| Crystal | Symmetry | Theory | V/N [Å³ per atom] |
|---|---|---|---|
| Sc2ZnGeO6 | R3 | r2SCAN+D3(BJ)-ATM | 11 |